Simulation summary

We ran HISS on LiY2AuO2Te2 (P-4m2) (+2.4% uniaxial strain along [100], other dimensions held) (remark: without LO-TO splitting) and found that its maximum zone-center phonon frequency (no LO-TO splitting) is 478 cm⁻¹.

We ran r2SCAN+D3(BJ) on NiSe2 (P-3m1, #164) ((0001) in-plane biaxial strain of +1.2%) and found that its out-of-plane strain ε_⊥ for the (0001) orientation is -1.458 %.

We ran rVV10 on MoSeTe (P-3m1, #164) and found that its calculated density is 7.024 g/cm3, its nearest-neighbor distance averaged over all atoms is 2.650 Å, its cell parameter a is 3.459 Å, its cell parameter along the c axis is 13.80 Å and its ⟨d_NN⟩ (Mo site, 6-fold coordination) is 2.687 Å.

We ran optB88-vdW on ordered Na0.5Li0.5NbS2 (P-3m1, #164) and found that its Debye characteristic temperature from elastic data is 469.9 K.

We ran SevenNet-l3i5 (machine-learned potential) on Y3ZrO (Pm-3m, #221) and found that its cell volume per atom is 22.2 Å3/atom.

When Y2Mn3NiGe4 (C222, #21) is calculated with r2SCAN (remark: doubtful: the cell isn't fully relaxed), the E_form is -0.58 eV/atom.

When Hf2SnN (R3m) is calculated with PET-OMat-S (machine-learned potential) (remark: without LO-TO splitting), the maximum zone-center phonon frequency (no LO-TO splitting) is 477 cm⁻¹.

When HfSe2 (R-3m, #166) is calculated with optB88-vdW, the cell volume per atom is 26.1 Å3/atom.